Simulation summary

r2SCAN meta-GGA predicts that LuSeF in P4/nmm has an energy of formation of -3.05 eV per atom.

HISS predicts that MgInBr₂Cl in P4/mmm has a theoretical band gap of 3.74 eV.

r2SCAN+D3(BJ)-ATM+SOC gives NaLuTe₂ in R3̄m an energy of formation of -1.50 eV per atom.

DD-RSH-CAM predicts that Mg₃NiO₄ in Pm3̄m (+1.5% uniaxial strain along [110]) has a largest spin moment on one atom of 1.820 μB.